monoclinic Na3O6Rh2Tl (C2/m) / r2SCAN / distance to the next valence band: 0.02 eV
CsTl5O8 (C2/m) / r2SCAN / distance to the next valence band: 0.00 eV
hexagonal AsBCa3O3 (P63/mmc) / r2SCAN / distance to the next valence band: 0.00 eV
NaScB2O5 (P21/c) / r2SCAN / distance to the next valence band: 0.00 eV
rhombohedral CdF6Rb4 (R-3c) / r2SCAN / distance to the next valence band: 0.00 eV
rhombohedral Cl8PbTl6 (R-3) / r²SCAN+rVV10 / distance to the next valence band: 0.10 eV
tetragonal AgAlHg2Te4 (I-42m) / r²SCAN+rVV10 / distance to the next valence band: 0.00 eV
monoclinic La2Na3Te6Tm (C2/m) / r²SCAN+rVV10 / distance to the next valence band: 0.00 eV